DFT results

When 4H-SiC, doped with 10^20.7 cm⁻³ Al, grown at 2200 °C with anion share 1 and 10^−1 bar of hydrogen is calculated with HSE06 defect energies in mass action (remark: hydrogen from H2 or its compound with the anion, whichever gives it the lower chemical potential), the log10 of the holes per cm³ is 20.36 and the supersaturation is 0.460 eV.